Calculated properties

formula & symmetry & case & theory & result \\
\hline
lone Pd atom on a substrate-free h-BN monolayer having a single vacancy at an N site & - & where it lands from below & r2SCAN+rVV10 & Bader charge of Pd -0.81 e; Hirshfeld spin moment of Pd 0.54 μ_B; total spin magnetic moment 1 μ_B; shortest Pd–B interatomic distance 2.01 Å \\
cubic scandium trialuminide & Pm$\bar{3}$m & palladium at the aluminum position (Pd$_{\mathrm{Al}}$) & r2SCAN meta-GGA & Bader charge on Pd -1.84 e; local magnetic moment on Pd 0.0 μ_B; relaxation volume ΔV$_{rel}$ -1.2 Å³; d$_{min}$(Pd-Al) 2.80 Å; d$_{min}$(Pd-Sc) 2.95 Å \\
cubic nickel monoaluminide & Pm$\bar{3}$m & Pd substituting for Al at the (112) antiphase boundary, with a shift of 1/2[11-1] & r2SCAN meta-GGA & Bader charge on Pd at the site closest to the fault plane -1.37 e; d$_{NN}$(Pd), site closest to fault plane 2.471 Å; Bader charge of Pd far from the fault -0.83 e; shortest interatomic distance to Pd at a site far from the fault 2.593 Å; relaxation volume Ω$_{rel}$ in the bulk-like region distant from the fault 2.2 Å³ \\